Compound  Symmetry  Method  Formation energy from the elements [eV atom⁻¹]  measured
rutile NbO2  P42/mnm  r2SCAN  -2.75  formation enthalpy = -797 kJ/mol, or -2.75 eV/atom (rutile type)